First-principles data

| Compound | Space group | Method | Result |
|---|---|---|---|
| Ni2PdTe6 | P-31m | r2SCAN+rVV10 | single-crystal elastic constant C11 136 GPa; single-crystal elastic constant C12 48.9 GPa; single-crystal elastic constant C13 33.6 GPa; single-crystal elastic constant C33 60.7 GPa; single-crystal elastic constant C44 18.9 GPa; single-crystal elastic constant C15 9.0 GPa |
| Na3NpO4 | Fmmm | r²SCAN | single-crystal elastic constant C44 46.4 GPa; single-crystal elastic constant C55 51.0 GPa; single-crystal elastic constant C66 25.5 GPa |
| Ag2GaAl4 | R-3m | r²SCAN | single-crystal elastic constant C11 121 GPa; single-crystal elastic constant C12 61.4 GPa; single-crystal elastic constant C13 87.9 GPa; single-crystal elastic constant C33 138 GPa; single-crystal elastic constant C44 47.4 GPa; single-crystal elastic constant C14 -13.2 GPa |
| Co2Fe3W(PO4)6 | R3 | r2SCAN+U | single-crystal elastic constant C11 247 GPa; single-crystal elastic constant C12 119 GPa; single-crystal elastic constant C13 93.6 GPa; single-crystal elastic constant C33 200 GPa; single-crystal elastic constant C44 44.8 GPa; single-crystal elastic constant C14 -1.2 GPa |